Computed values

- amorphous mixed oxide of indium, gallium and zinc in the atomic proportions 1:3:6, H atom (of a hydroxyl; nearest O at 0.980 and 1.89 Å; its O has Ga at 1.92 Å (which has 4 O), Zn at 1.98 Å (4 O)) at interstitial H (charge -1; as a hydroxyl; nearest metals Zn at 2.4 Å, Ga at 2.4 Å, Ga at 2.6 Å, Ga at 2.8 Å and Zn at 3.1 Å): LAK on r2SCAN geometries (remark: such values missed their lab check, which had only other elements; a learned potential made the glass; metals trap two of the electrons, and in HSE06 such forms are almost never as stable as charge +1) ²H C_Q 0.246 MHz, quadrupolar asymmetry parameter η_Q 0.07